| compound | space group | functional | formation enthalpy [eV per atom] |
|---|---|---|---|
| ClCuSSr | #129 | r2SCAN | -1.58 |